PBE linear response predicts that TiFeCo2 intermetallic (Fm-3m, No. 225) (transition: Curie) has a Curie-Weiss temperature by linear response of 1187 K, a magnon bandwidth by linear response of 780 meV and a spin-wave stiffness by linear response of 506 meV Å².

DFT-r2SCAN gives Ni2In-type CoMnSi (P63/mmc, No. 194) a largest atomic moment of 3.28 μB, a magnetisation of 0.00 T, a size of the spin polarisation at Fermi level of 0.0 % and a lead of parallel spins over the best other order of -23 meV per magnetic atom. Experiment gives CoMnSi (TiNiSi type, Pnma) an ordered moment of 2.6 μB (for Mn).